With GGA-PBEsol, we obtain for C1 Si1 Sn1 (P3m1) a formation energy from the elements of 0.5 eV atom⁻¹.
With MACE-MPA-0 (machine-learned potential), we obtain for Al2 O6 Si1 Sn1 (R3) a formation energy from the elements of -2.4 eV atom⁻¹.
Calculations on Sc6SnB2Sb (P4/mmm) with GGA-PBEsol yield a formation energy from the elements of -0.7 eV atom⁻¹.
Calculations on C1 Pb1 Si1 Sn1 (P3m1) with GGA-PBEsol (remark: doubtful: it includes the strain energy of another functional's geometry) yield a formation energy from the elements of 0.5 eV atom⁻¹.
Calculations on Hf1 Se1 Te1 (P-6m2) with r²SCAN (remark: doubtful: it includes the strain energy of another functional's geometry) yield a formation energy from the elements of -1.1 eV atom⁻¹.
With GGA-PBE, we obtain for Cr3 Sm2 Sn4 (Cmce) a formation energy from the elements of -0.2 eV atom⁻¹.
Calculations on Hf1 O6 Pb1 Ti2 (P4/mmm) with rSCAN (remark: doubtful: it includes the strain energy of another functional's geometry) yield a formation energy from the elements of -2.6 eV atom⁻¹.
Calculations on As1 I1 O2 Th2 (P4mm) with GGA-PBEsol yield a formation energy from the elements of -2.6 eV atom⁻¹.